First-principles data

MACE-MPA-0 (machine-learned potential) predicts that RbCoGaF6 [P-31c] has a polycrystalline shear wave velocity of 2.012 km s⁻¹ and a θD from elastic constants of 258.8 K. DFT (PBEsol) gives PdAg [P21/m] a polycrystalline shear wave velocity of 2.047 km s⁻¹ and a θD from elastic constants of 275.0 K. DFT (PBEsol) gives Cr13CoIr2 [P4/mmm] (remark: doubtful) a polycrystalline shear wave velocity of 3.568 km s⁻¹ and a θD from elastic constants of 521.3 K. MACE-MPA-0 (machine-learned potential) gives Li3NpS4 [C2/c] a polycrystalline shear wave velocity of 2.275 km s⁻¹ and a θD from elastic constants of 282.0 K.